Relaxed structures from a DFT study of the etch step (*Si)2SiCl2 + HCl(g) → (*Si)SiCl3 + *SiH (HCl breaking the Si-Si back bond; once the site has reacted with 1 Cl2) on Si0.5Ge0.5(100)-(2×1), with one Cl on each dimer atom

They can include metastable forms, forms that only their symmetry keeps from distorting, and reference structures, such as a clean host or a free molecule. Many lattices were held, and may come from another functional. Learned potentials proposed many of the starting structures, and made any amorphous part.

A slab (11 Cl, 28 Ge, 17 H and 28 Si atoms), relaxed in r2SCAN+rVV10 with the first 32 atoms held:
84
Lattice="11.0667 0 0 0 11.0667 0 0 0 27.5" pbc="T T F"
H 3.596 0.844 6.008
H 9.13 0.837 6.005
H 4.705 1.918 6.013
H 10.255 1.961 6.027
H 0.814 3.578 6.035
H 6.37 3.603 6.013
H 1.926 4.693 6.019
H 7.489 4.716 6.039
H 9.122 6.337 6.039
H 3.593 6.367 6
H 4.722 7.495 6.027
H 10.248 7.492 6.04
H 0.82 9.111 6.042
H 6.348 9.117 6.04
H 1.931 10.231 6.012
H 7.464 10.232 6.009
Ge 2.767 0 6.954
Ge 8.3 0 6.954
Si 0 2.767 6.954
Ge 5.533 2.767 6.954
Ge 2.767 5.533 6.954
Si 8.3 5.533 6.954
Si 0 8.3 6.954
Si 5.533 8.3 6.954
Si 1.383 1.383 8.337
Ge 6.917 1.383 8.337
Si 4.15 4.15 8.337
Ge 9.683 4.15 8.337
Si 1.383 6.917 8.337
Si 6.917 6.917 8.337
Ge 4.15 9.683 8.337
Ge 9.683 9.683 8.337
Si 2.733 2.781 9.642
Si 0.029 5.545 9.686
Ge 5.534 5.539 9.719
Ge 2.755 8.291 9.737
Si 8.259 8.299 9.71
Si 5.555 11.042 9.73
Ge 11.062 0.035 9.765
Ge 8.331 2.741 9.78
Ge 4.111 1.373 11.004
Si 1.347 4.113 11.014
Si 6.943 4.172 11.053
Ge 9.673 6.919 11.054
Si 1.399 9.698 11.079
Si 9.694 1.381 11.221
Ge 4.177 6.954 11.209
Ge 6.913 9.668 11.214
Si 2.703 0.026 12.404
Ge 5.59 2.738 12.354
Ge 2.764 5.401 12.446
Si 8.222 5.573 12.398
Si 11.051 2.84 12.466
Ge 0.082 8.293 12.463
Si 5.484 8.356 12.707
Ge 8.401 11.015 12.704
Si 1.413 1.491 13.733
Ge 4.283 4.139 13.842
Ge 9.575 4.197 13.832
Ge 1.332 6.697 13.875
Si 6.959 6.907 13.914
Si 3.97 9.82 13.924
Ge 6.814 1.361 13.971
Si 9.933 9.618 14.026
Ge 3.257 2.336 15.059
Ge 7.694 3.317 15.144
Si 6.041 5.105 15.128
Ge 8.882 7.75 15.136
Si 0.219 0.14 15.203
Si 4.917 0.512 15.18
Si 10.535 5.907 15.167
Ge 2.598 8.25 15.236
Cl 9.811 1.048 16.269
Cl 4.204 7.866 16.619
Cl 1.73 11.056 16.627
Cl 0.916 8.208 16.723
Cl 2.721 3.125 17.007
Cl 10.851 5.122 17.022
Cl 5.396 0.126 17.128
Cl 5.635 5.257 17.12
Cl 8.241 8.21 17.176
Cl 7.934 3.08 17.296
H 9.712 9.506 18.62
Cl 10.306 10.227 19.502

A slab (11 Cl, 28 Ge, 17 H and 28 Si atoms), relaxed in r2SCAN+rVV10 with the first 32 atoms held:
84
Lattice="11.0667 0 0 0 11.0667 0 0 0 27.5" pbc="T T F"
H 3.596 0.844 6.008
H 9.13 0.837 6.005
H 4.705 1.918 6.013
H 10.255 1.961 6.027
H 0.814 3.578 6.035
H 6.37 3.603 6.013
H 1.926 4.693 6.019
H 7.489 4.716 6.039
H 9.122 6.337 6.039
H 3.593 6.367 6
H 4.722 7.495 6.027
H 10.248 7.492 6.04
H 0.82 9.111 6.042
H 6.348 9.117 6.04
H 1.931 10.231 6.012
H 7.464 10.232 6.009
Ge 2.767 0 6.954
Ge 8.3 0 6.954
Si 0 2.767 6.954
Ge 5.533 2.767 6.954
Ge 2.767 5.533 6.954
Si 8.3 5.533 6.954
Si 0 8.3 6.954
Si 5.533 8.3 6.954
Si 1.383 1.383 8.337
Ge 6.917 1.383 8.337
Si 4.15 4.15 8.337
Ge 9.683 4.15 8.337
Si 1.383 6.917 8.337
Si 6.917 6.917 8.337
Ge 4.15 9.683 8.337
Ge 9.683 9.683 8.337
Si 2.731 2.789 9.659
Si 0.031 5.537 9.687
Ge 5.535 5.538 9.725
Ge 2.758 8.283 9.733
Si 8.28 8.29 9.708
Si 5.543 11.041 9.71
Ge 11.06 0.041 9.766
Ge 8.32 2.752 9.779
Ge 4.107 1.357 11.003
Si 1.342 4.126 11.046
Si 6.942 4.177 11.074
Ge 9.697 6.909 11.068
Si 1.403 9.692 11.062
Si 9.688 1.398 11.215
Ge 4.171 6.947 11.216
Ge 6.892 9.656 11.158
Ge 5.566 2.733 12.358
Si 8.243 5.574 12.418
Si 2.718 11.047 12.401
Si 11.058 2.826 12.495
Ge 2.72 5.449 12.501
Ge 0.109 8.305 12.476
Ge 8.325 11.038 12.626
Si 5.522 8.342 12.676
Si 1.399 1.404 13.72
Ge 4.211 4.095 13.834
Ge 9.633 4.247 13.867
Si 6.933 6.869 13.934
Si 9.789 9.605 13.901
Si 4.077 9.843 13.91
Ge 6.836 1.407 13.981
Ge 1.425 6.846 14.013
Si 0.055 0.061 15.068
Ge 3.199 2.263 15.065
Ge 7.717 3.372 15.148
Si 5.964 5.056 15.111
Ge 8.85 7.768 15.136
Si 4.952 0.547 15.184
Si 10.572 5.998 15.199
Ge 3.061 8.183 15.385
Cl 5.218 8.052 16.076
Cl 9.83 1.164 16.195
Cl 1.327 10.36 16.488
Cl 2.454 2.776 17.029
Cl 5.289 5.096 17.045
Cl 10.848 5.369 17.118
Cl 5.35 0.202 17.157
Cl 8.431 8.354 17.183
Cl 7.936 3.205 17.329
Cl 2.379 7.632 17.384
H 9.998 2.853 18.641
Cl 10.858 2.605 19.564

A slab (11 Cl, 28 Ge, 17 H and 28 Si atoms), relaxed in r2SCAN+rVV10 with the first 32 atoms held:
84
Lattice="11.0667 0 0 0 11.0667 0 0 0 27.5" pbc="T T F"
H 3.596 0.844 6.008
H 9.13 0.837 6.005
H 4.705 1.918 6.013
H 10.255 1.961 6.027
H 0.814 3.578 6.035
H 6.37 3.603 6.013
H 1.926 4.693 6.019
H 7.489 4.716 6.039
H 9.122 6.337 6.039
H 3.593 6.367 6
H 4.722 7.495 6.027
H 10.248 7.492 6.04
H 0.82 9.111 6.042
H 6.348 9.117 6.04
H 1.931 10.231 6.012
H 7.464 10.232 6.009
Ge 2.767 0 6.954
Ge 8.3 0 6.954
Si 0 2.767 6.954
Ge 5.533 2.767 6.954
Ge 2.767 5.533 6.954
Si 8.3 5.533 6.954
Si 0 8.3 6.954
Si 5.533 8.3 6.954
Si 1.383 1.383 8.337
Ge 6.917 1.383 8.337
Si 4.15 4.15 8.337
Ge 9.683 4.15 8.337
Si 1.383 6.917 8.337
Si 6.917 6.917 8.337
Ge 4.15 9.683 8.337
Ge 9.683 9.683 8.337
Si 2.734 2.78 9.643
Si 0.029 5.545 9.687
Ge 5.536 5.539 9.718
Ge 2.755 8.29 9.736
Si 8.26 8.298 9.711
Si 5.556 11.04 9.729
Ge 11.062 0.035 9.765
Ge 8.331 2.742 9.78
Ge 4.112 1.371 11.004
Si 1.35 4.114 11.014
Si 6.944 4.172 11.054
Ge 9.671 6.917 11.057
Si 1.397 9.694 11.078
Si 9.695 1.381 11.221
Ge 4.178 6.953 11.206
Ge 6.914 9.665 11.214
Si 2.707 0.018 12.399
Ge 5.589 2.739 12.354
Ge 2.766 5.401 12.447
Si 8.224 5.568 12.404
Si 11.055 2.837 12.465
Ge 0.078 8.291 12.467
Si 5.487 8.351 12.706
Ge 8.402 11.015 12.704
Si 1.421 1.484 13.725
Ge 4.285 4.139 13.844
Ge 9.579 4.191 13.838
Ge 1.329 6.692 13.876
Si 6.961 6.904 13.919
Si 3.974 9.817 13.921
Ge 6.814 1.36 13.969
Si 9.932 9.62 14.031
Ge 3.258 2.333 15.056
Ge 7.694 3.312 15.148
Si 6.042 5.102 15.136
Ge 8.882 7.75 15.139
Si 0.226 0.141 15.199
Si 4.918 0.508 15.179
Si 10.531 5.906 15.173
Ge 2.598 8.248 15.229
Cl 9.827 1.073 16.255
Cl 4.205 7.845 16.605
Cl 1.733 11.056 16.626
Cl 0.918 8.211 16.719
Cl 2.703 3.127 16.997
Cl 10.822 5.14 17.04
Cl 5.397 0.111 17.125
Cl 5.631 5.244 17.128
Cl 8.234 8.201 17.18
Cl 7.923 3.057 17.3
H 9.679 9.546 18.594
Cl 10.302 10.287 19.441

A slab (11 Cl, 28 Ge, 17 H and 28 Si atoms), relaxed in r2SCAN+rVV10 with the first 32 atoms held:
84
Lattice="11.0667 0 0 0 11.0667 0 0 0 27.5" pbc="T T F"
H 3.596 0.844 6.008
H 9.13 0.837 6.005
H 4.705 1.918 6.013
H 10.255 1.961 6.027
H 0.814 3.578 6.035
H 6.37 3.603 6.013
H 1.926 4.693 6.019
H 7.489 4.716 6.039
H 9.122 6.337 6.039
H 3.593 6.367 6
H 4.722 7.495 6.027
H 10.248 7.492 6.04
H 0.82 9.111 6.042
H 6.348 9.117 6.04
H 1.931 10.231 6.012
H 7.464 10.232 6.009
Ge 2.767 0 6.954
Ge 8.3 0 6.954
Si 0 2.767 6.954
Ge 5.533 2.767 6.954
Ge 2.767 5.533 6.954
Si 8.3 5.533 6.954
Si 0 8.3 6.954
Si 5.533 8.3 6.954
Si 1.383 1.383 8.337
Ge 6.917 1.383 8.337
Si 4.15 4.15 8.337
Ge 9.683 4.15 8.337
Si 1.383 6.917 8.337
Si 6.917 6.917 8.337
Ge 4.15 9.683 8.337
Ge 9.683 9.683 8.337
Si 2.73 2.79 9.661
Si 0.032 5.536 9.689
Ge 5.535 5.538 9.724
Ge 2.758 8.283 9.733
Si 8.281 8.29 9.707
Si 5.541 11.043 9.708
Ge 11.059 0.043 9.766
Ge 8.32 2.753 9.78
Ge 4.109 1.359 11.005
Si 1.341 4.124 11.051
Si 6.942 4.178 11.076
Ge 9.7 6.911 11.069
Si 1.404 9.695 11.061
Si 9.689 1.401 11.216
Ge 4.17 6.945 11.217
Ge 6.891 9.657 11.151
Ge 5.565 2.736 12.362
Si 8.249 5.571 12.418
Si 2.722 11.045 12.403
Si 11.061 2.822 12.505
Ge 2.717 5.45 12.505
Ge 0.112 8.312 12.479
Ge 8.317 11.044 12.619
Si 5.526 8.341 12.669
Si 1.4 1.392 13.732
Ge 4.206 4.092 13.84
Ge 9.633 4.243 13.874
Si 6.93 6.863 13.928
Si 9.777 9.615 13.894
Si 4.089 9.842 13.908
Ge 6.841 1.414 13.985
Ge 1.432 6.858 14.017
Si 0.046 0.054 15.076
Ge 3.203 2.253 15.072
Si 5.965 5.051 15.11
Ge 8.85 7.764 15.116
Si 4.962 0.543 15.185
Ge 7.72 3.374 15.164
Si 10.579 6.001 15.195
Ge 3.092 8.178 15.387
Cl 5.268 8.063 16.058
Cl 9.881 1.192 16.23
Cl 1.282 10.259 16.475
Cl 5.293 5.109 17.044
Cl 2.479 2.757 17.05
Cl 10.845 5.411 17.128
Cl 5.357 0.198 17.158
Cl 8.427 8.362 17.175
Cl 7.964 3.218 17.323
Cl 2.457 7.611 17.391
H 10.269 8.112 18.813
Cl 10.97 8.284 19.876

A slab (11 Cl, 28 Ge, 17 H and 28 Si atoms), relaxed in r2SCAN+rVV10 with the first 32 atoms held:
84
Lattice="11.0667 0 0 0 11.0667 0 0 0 27.5" pbc="T T F"
H 3.596 0.844 6.008
H 9.13 0.837 6.005
H 4.705 1.918 6.013
H 10.255 1.961 6.027
H 0.814 3.578 6.035
H 6.37 3.603 6.013
H 1.926 4.693 6.019
H 7.489 4.716 6.039
H 9.122 6.337 6.039
H 3.593 6.367 6
H 4.722 7.495 6.027
H 10.248 7.492 6.04
H 0.82 9.111 6.042
H 6.348 9.117 6.04
H 1.931 10.231 6.012
H 7.464 10.232 6.009
Ge 2.767 0 6.954
Ge 8.3 0 6.954
Si 0 2.767 6.954
Ge 5.533 2.767 6.954
Ge 2.767 5.533 6.954
Si 8.3 5.533 6.954
Si 0 8.3 6.954
Si 5.533 8.3 6.954
Si 1.383 1.383 8.337
Ge 6.917 1.383 8.337
Si 4.15 4.15 8.337
Ge 9.683 4.15 8.337
Si 1.383 6.917 8.337
Si 6.917 6.917 8.337
Ge 4.15 9.683 8.337
Ge 9.683 9.683 8.337
Si 5.495 0.002 9.725
Si 2.729 2.775 9.668
Si 0.061 5.49 9.693
Ge 5.544 5.533 9.72
Ge 2.751 8.303 9.745
Si 8.259 8.291 9.672
Ge 0.003 0.059 9.77
Ge 8.355 2.746 9.781
Ge 9.664 6.868 10.966
Ge 4.054 1.373 11.09
Si 1.358 4.056 11.104
Si 6.967 4.168 11.056
Si 1.403 9.731 11.092
Ge 6.866 9.662 11.098
Si 9.744 1.432 11.247
Ge 4.155 6.926 11.197
Ge 11.065 8.294 12.318
Ge 5.578 2.783 12.365
Si 8.295 5.543 12.392
Ge 2.754 5.406 12.505
Ge 8.293 11.059 12.503
Si 5.534 8.321 12.61
Si 2.664 11.064 12.563
Si 0.063 2.778 12.679
Si 9.749 9.665 13.717
Ge 1.281 6.823 13.785
Si 7.006 6.91 13.822
Ge 6.874 1.396 13.906
Ge 4.336 4.194 13.909
Ge 9.671 4.273 13.948
Si 4.143 9.792 13.876
Si 1.462 1.411 14.124
H 10.754 10.612 14.241
Ge 8.819 7.912 15.035
Ge 7.76 3.311 15.128
Si 6.162 5.159 15.137
Ge 2.664 8.317 15.05
Si 5.078 0.458 15.162
Ge 3.486 2.327 15.156
Si 10.521 6.168 15.176
Cl 0.971 9.177 16.135
Si 0.499 1.113 16.304
Cl 9.743 0.259 16.627
Cl 0.213 3.112 16.626
Cl 3.705 7.326 16.641
Cl 8.196 8.418 17.047
Cl 6.14 5.579 17.135
Cl 5.538 10.954 17.068
Cl 7.95 2.882 17.243
Cl 3.567 3.176 17.164
Cl 10.936 6.066 17.178
Cl 1.748 0.575 17.822

A slab (11 Cl, 28 Ge, 17 H and 28 Si atoms), relaxed in r2SCAN+rVV10 with the first 32 atoms held:
84
Lattice="11.0667 0 0 0 11.0667 0 0 0 27.5" pbc="T T F"
H 3.596 0.844 6.008
H 9.13 0.837 6.006
H 4.704 1.918 6.013
H 10.255 1.961 6.027
H 0.814 3.578 6.035
H 6.37 3.603 6.013
H 1.926 4.693 6.019
H 7.489 4.716 6.039
H 9.122 6.337 6.039
H 3.593 6.368 6
H 4.722 7.494 6.027
H 10.248 7.492 6.04
H 0.82 9.111 6.042
H 6.348 9.117 6.04
H 1.931 10.231 6.012
H 7.464 10.232 6.009
Ge 2.767 0 6.954
Ge 8.3 0 6.954
Si 0 2.767 6.954
Ge 5.533 2.767 6.954
Ge 2.767 5.533 6.954
Si 8.3 5.533 6.954
Si 0 8.3 6.954
Si 5.533 8.3 6.954
Si 1.383 1.383 8.337
Ge 6.917 1.383 8.337
Si 4.15 4.15 8.337
Ge 9.683 4.15 8.337
Si 1.383 6.917 8.337
Si 6.917 6.917 8.337
Ge 4.15 9.683 8.337
Ge 9.683 9.683 8.337
Si 2.73 2.805 9.652
Ge 5.539 5.523 9.721
Si 0.026 5.564 9.71
Ge 2.732 8.283 9.746
Si 8.288 8.292 9.683
Si 5.567 11.036 9.708
Ge 11.052 0.043 9.768
Ge 8.33 2.721 9.782
Ge 4.135 1.38 10.964
Si 6.941 4.139 11.06
Si 1.362 4.157 11.052
Ge 9.671 6.957 11.095
Si 1.369 9.701 11.089
Ge 6.97 9.665 11.145
Si 9.689 1.374 11.248
Ge 4.163 6.929 11.195
Si 2.78 11.051 12.327
Ge 5.549 2.741 12.381
Si 8.259 5.511 12.385
Si 0.036 2.812 12.461
Ge 2.714 5.484 12.551
Si 5.61 8.284 12.564
Ge 11.045 8.429 12.566
Ge 8.331 11.027 12.731
Si 1.395 1.331 13.658
Si 4.214 9.781 13.708
Ge 9.663 4.189 13.84
Si 6.876 6.736 13.85
Ge 4.157 4.05 13.889
Ge 1.267 6.897 13.942
Ge 6.791 1.381 14.017
H 0.405 0.371 14.203
Si 9.657 9.604 14.204
Ge 2.794 8.439 15.028
Si 4.881 0.455 15.148
Ge 3.146 2.173 15.057
Ge 7.769 3.319 15.123
Si 5.963 4.964 15.138
Ge 8.68 7.579 15.141
Si 10.529 5.961 15.19
Cl 1.873 10.095 16.112
Si 9.966 10.551 16.377
Cl 3.929 7.484 16.58
Cl 10.85 1.289 16.701
Cl 7.978 10.89 16.714
Cl 2.678 2.771 17.086
Cl 5.53 4.959 17.137
Cl 0.007 5.471 17.095
Cl 7.804 7.544 17.136
Cl 4.98 11.032 17.132
Cl 8.252 3.173 17.23
Cl 10.499 9.26 17.861
